chlorinated m-HfO2(-111) (2.3 terminal Cl/nm², 6.9 bridging Cl/nm²), reaction Mo(CO)6 → Mo(CO)5* + CO, 1.31 nm² supercell by rev-vdW-DF2//r2SCAN+rVV10 (remark: r2SCAN+rVV10 missed its lab check on barriers; includes the strain of a crowded layer) -> activation barrier (from the adsorbed state) 1.47 eV, transition-state energy (relative to the separated reactants) 1.08 eV
TiN (100), bare, reaction C5H7N2* + H2 → IMe + H* at a full inhibitor layer of 1,3-dimethylimidazol-2-ylidene (bound by IMe → C5H7N2* + ½ H2; 3.4 per nm²), 1.78 nm² supercell by rev-vdW-DF2//r2SCAN+rVV10 (remark: r2SCAN+rVV10 missed its lab check on layers' densities and losses; a higher saddle may lie on the way) -> activation barrier (from the adsorbed state) 0.93 eV, transition-state energy (relative to the separated reactants) 0.85 eV
methylated amorphous SiO2 (a model of SiOCH), with 2.8 Si-CH3 and 1.4 OH per nm², carrying the product of Mo(CO)6 → Mo(CO)5* + CO, reaction Mo(CO)5* + H2 → Mo(CO)5(H2) (which leaves the surface), 1.45 nm² supercell by ωB97M-V//r2SCAN+rVV10 (remark: not checked against measurements; one patch of a glass that a learned potential made; the slab may have a lower form) -> activation barrier (from the adsorbed state) 0.48 eV, transition-state energy (relative to the separated reactants) 0.37 eV, reaction energy (from the separated reactants to the adsorbed products) -0.11 eV, reaction energy (from the separated reactants to the separated products) 0.40 eV, desorption energy of the gaseous product 0.50 eV